Computed values

PBEsol gives CsI (space group P63/mmc, #194) a B_0 of 8 GPa. Measurements on CsI (Pm-3m) find a bulk modulus of 12.6 GPa.